{"compound": "bismuth oxyselenide (Bi2O2Se)", "space_group": "I4/mmm, No. 139", "system": "decohesion between adjacent (101) planes, anti-ThCr2Si2-type structure, cut between atomic planes 1.10 Å apart, with Bi outermost on both sides", "method": "r2SCAN meta-GGA", "surface broken bond density Db [per nm²]": 35.8, "longitudinal modulus along the plane normal [GPa]": 150}